Task: estimate the DFT-r2SCAN result for the Pt3Sc2Si5(121) surface [Ibam, #72] (remark: on (121), S next to Sc, H to Pt and Sc).
Answer: r2SCAN H2S* dissociation barrier 0.02 eV and ETS(H2S dissociation, r²SCAN) -0.81 eV

Q: What does DFT-r2SCAN give for the Ni6WTi(112) surface [P4/mmm, #123] (remark: on (112), S next to W, H to Ni and W)?
A: The r2SCAN H2S* dissociation barrier is 0.27 eV and the ETS(H2S dissociation, r²SCAN) is -0.816 eV.

Q: What does DFT-r2SCAN give for the Ga7PdCe2(112) surface [P4mm, #99] (remark: on the PdGa side of (112), S next to Ce, H to Ce and Pd)?
A: The r2SCAN H2S* dissociation barrier is 0.01 eV and the ETS(H2S dissociation, r²SCAN) is -0.633 eV.

Q: What does DFT-r2SCAN give for the (111) surface of Cr3Pd13 [Amm2] (remark: on the CrPd3 side of (111), S next to Cr, H to Pd)?
A: The r2SCAN H2S* dissociation barrier is 0.00 eV, the E_ads(dissociated H2S, adjacent fragments, r2SCAN) is -2.10 eV and the ETS(H2S dissociation, r²SCAN) is -0.773 eV.

Q: What does DFT-r2SCAN give for the Pd2Tb5Sb(001) surface [I4/mcm, #140] (remark: on the Sb side of (001), S next to Tb, H to Sb and Tb)?
A: The r2SCAN H2S* dissociation barrier is 0.09 eV and the ETS(H2S dissociation, r²SCAN) is -0.764 eV.

Q: What does DFT-r2SCAN give for the Ga3Pd7(11-2) surface [C2/m, #12] (remark: on (11−2), next to Pd)?
A: The r2SCAN H2S* dissociation barrier is 0.18 eV, the E_ads(dissociated H2S, adjacent fragments, r2SCAN) is -1.48 eV and the ETS(H2S dissociation, r²SCAN) is -0.576 eV.

Task: estimate the DFT-r2SCAN result for the (0001) surface of Nb2Ni3Ga [P63/mmc] (remark: on (0001), next to Nb).
Answer: r2SCAN H2S* dissociation barrier 0.13 eV and ETS(H2S dissociation, r²SCAN) -0.592 eV

Q: What does DFT-r2SCAN give for the (112) surface of FePd6Au [P4/mmm] (remark: on (112), S next to Fe and Pd, H to Pd)?
A: The r2SCAN H2S* dissociation barrier is 0.05 eV and the ETS(H2S dissociation, r²SCAN) is -0.712 eV.

Q: What does DFT-r2SCAN give for the GaPd4La2Ge3(112) surface [P-4m2, #115] (remark: on (112), S next to La, H to La and Pd)?
A: The r2SCAN H2S* dissociation barrier is 0.18 eV and the ETS(H2S dissociation, r²SCAN) is -0.506 eV.

Q: What does DFT-r2SCAN give for the NiCo2V(0001) surface [R-3m, #166] (remark: on the VNi3 side of (0001), S nearest to V, H to Ni)?
A: The r2SCAN H2S* dissociation barrier is 0.11 eV and the ETS(H2S dissociation, r²SCAN) is -0.514 eV.